{"compound": "MoPd7", "space_group": "I4/mmm", "method": "PET-MAD-S 1.6 (machine-learned potential)", "remark": "without LO-TO splitting", "highest-frequency Γ mode without LO–TO splitting [1/cm]": 219}
{"compound": "SrAsP", "space_group": "Pna2_1, #33", "method": "PET-OMAD-S (machine-learned potential)", "remark": "without LO-TO splitting", "highest-frequency Γ mode without LO–TO splitting [1/cm]": 348}